Calculated properties

1. orthorhombic ordered Ir2Si0.5Ge0.5 (Pmn21), applied [100]–[001] shear of +1.8%: r2SCAN N(E) within ~0.4 eV of EF 0.481 states/eV per atom, strain energy per atom 1.527 meV atom⁻¹, shear component of the stress tensor 1.966 GPa
2. RhGa2Al6 (P-62m): PBEsol N(E) within ~0.2 eV of EF 0.270 states/eV per atom, G_VRH 43.10 GPa, VRH Young's modulus 111.7 GPa, elastic stiffness c11 180.3 GPa, elastic stiffness c12 55.33 GPa, elastic stiffness c13 69.98 GPa
3. cubic W3Ir (Pm-3n): vdW-DF3-opt2 calculated band gap 0.00 eV; vs expt.: W3Ir (phase not stated): band gap 0 eV (a metal, no gap)
4. tetragonal CuHg2GaS4 (I-42m): N12-SX calculated minimum direct band gap 1.068 eV
5. rhombohedral Li2InAsI6 (R-3): PBE0 calculated band gap 2.67 eV
6. Ir4MgZnHf2 (I4/mmm): SCAN (remark: doubtful: it includes the strain energy of another functional's geometry) E_f -0.87 eV per atom
7. Fe7Pb (I4/mmm): PBEsol mean atomic volume 12.4 Å3/atom
8. cubic Li3BiO4 (I-43m): r²SCAN+SOC mean atomic volume 10.2 Å3/atom
9. orthorhombic MgHfTiO5 (Cmc21), biaxial ε∥ = +1.6%, (001) plane: optB88-vdW calculated minimum direct band gap 3.267 eV
10. tetragonal Nb4Ru4CN3 (I4mm): r²SCAN+rVV10 mean atomic volume 12.0 Å3/atom
11. orthorhombic Ni3HgAlGa (Pmmm), biaxial ε∥ = +0.5%, (001) plane: PBEsol calculated band gap 0.00 eV
12. orthorhombic ordered Zr0.75Ti0.25Se2 (Imm2): HSE06 ρ 5.170 g/cc, avg. NN distance rNN 2.568 angstrom, unit-cell parameter a 9.004 angstrom, b-axis lattice constant 9.017 angstrom, unit-cell parameter c 15.09 angstrom
13. trigonal MgLaNi2Ga2 (P-3m1), biaxial ε∥ = +0.8%, (0001) plane: SevenNet-l3i5 (machine-learned potential) mean atomic volume 18.4 Å3/atom
14. LaInCaTe3 (Cmcm): r2SCAN E_f -1.27 eV per atom
15. trigonal Ni2InSn2 (P3m1): PET-OMat-S (machine-learned potential) G_VRH 22.04 GPa, VRH Young's modulus 61.07 GPa, elastic stiffness c11 112.5 GPa, elastic stiffness c12 74.59 GPa, elastic stiffness c13 73.36 GPa, elastic stiffness c33 132.2 GPa
16. rhombohedral ordered GeS0.25Se0.25Te0.5 (R3m), R3m site ordering, fraction of unlike pairs = 30%: PBEsol electron effective mass m* 0.18 m_0